DFT results

## tetragonal CuHf3Ru2 in P4/mmm
GGA-PBEsol results
elastic constant C33: 264.0 GPa
elastic constant C44: 79.21 GPa
Poisson's ratio (Hill average): 0.306
longitudinal speed of sound in a polycrystal: 4.651 km/s
transverse speed of sound in a polycrystal: 2.460 km/s
elastic Debye temperature: 321.6 K

## AlZr3Ti2 in P4/mmm
HSE results
elastic constant C33: 133.7 GPa
elastic constant C44: 76.45 GPa
Poisson's ratio (Hill average): 0.331
longitudinal speed of sound in a polycrystal: 5.349 km/s
transverse speed of sound in a polycrystal: 2.690 km/s
elastic Debye temperature: 330.6 K

## hexagonal AuCuGa2O4 in P-6m2
GGA-PBEsol results
elastic constant C33: 477.3 GPa
elastic constant C44: 29.14 GPa
Poisson's ratio (Hill average): 0.344
longitudinal speed of sound in a polycrystal: 5.474 km/s
transverse speed of sound in a polycrystal: 2.672 km/s
elastic Debye temperature: 396.4 K

## tetragonal Ag4In2La in I4/mmm
GGA-PBEsol results
elastic constant C33: 154.8 GPa
elastic constant C44: 25.11 GPa
Poisson's ratio (Hill average): 0.335
longitudinal speed of sound in a polycrystal: 3.758 km/s
transverse speed of sound in a polycrystal: 1.871 km/s
elastic Debye temperature: 227.9 K

## LaRh2Si2C in I4/mmm
GGA-PBEsol results
elastic constant C33: 298.9 GPa
elastic constant C44: 55.88 GPa
Poisson's ratio (Hill average): 0.331
longitudinal speed of sound in a polycrystal: 6.038 km/s
transverse speed of sound in a polycrystal: 3.037 km/s
elastic Debye temperature: 402.4 K

## CaLaRu2Sn2 in P4mm
GGA-PBEsol results
elastic constant C33: 104.9 GPa
elastic constant C44: 16.79 GPa
Poisson's ratio (Hill average): 0.300
longitudinal speed of sound in a polycrystal: 3.987 km/s
transverse speed of sound in a polycrystal: 2.132 km/s
elastic Debye temperature: 246.6 K

## rhombohedral GaMg2O6Pt in R3
GGA-PBEsol results
elastic constant C33: 260.8 GPa
elastic constant C44: 82.47 GPa
Poisson's ratio (Hill average): 0.313
longitudinal speed of sound in a polycrystal: 6.586 km/s
transverse speed of sound in a polycrystal: 3.434 km/s
elastic Debye temperature: 527.0 K

## tetragonal Ag2ScSi2 in I4/mmm
HSE results
elastic constant C33: 186.8 GPa
elastic constant C44: 50.10 GPa
Poisson's ratio (Hill average): 0.312
longitudinal speed of sound in a polycrystal: 5.305 km/s
transverse speed of sound in a polycrystal: 2.772 km/s
elastic Debye temperature: 355.9 K

## tetragonal CaGe2PdRh in I-4m2
GGA-PBEsol results
elastic constant C33: 167.5 GPa
elastic constant C44: 50.85 GPa
Drude plasma energy (mean over directions): 4.145 eV
Drude plasma energy (in the basal plane): 3.957 eV
Drude plasma energy (along c): 4.498 eV
resistivity times mean free path, ρλ (mean over directions): 14.14 10⁻¹⁶ Ω m²

## rhombohedral Pd2Zn3 in R-3m
GGA-PBEsol results
elastic constant C33: 219.3 GPa
elastic constant C44: 38.82 GPa
Poisson's ratio (Hill average): 0.369
longitudinal speed of sound in a polycrystal: 4.511 km/s
transverse speed of sound in a polycrystal: 2.056 km/s
elastic Debye temperature: 287.5 K

## rhombohedral Cd3GaLa4 in R-3m
GGA-PBEsol results
elastic constant C33: 96.59 GPa
elastic constant C44: 15.56 GPa
Poisson's ratio (Hill average): 0.340
longitudinal speed of sound in a polycrystal: 3.264 km/s
transverse speed of sound in a polycrystal: 1.608 km/s
elastic Debye temperature: 177.1 K

## rhombohedral Al5InN4Sb2 in R3
GGA-PBEsol results
elastic constant C33: 129.9 GPa
elastic constant C44: 16.39 GPa
Poisson's ratio (Hill average): 0.345
longitudinal speed of sound in a polycrystal: 5.363 km/s
transverse speed of sound in a polycrystal: 2.610 km/s
elastic Debye temperature: 335.0 K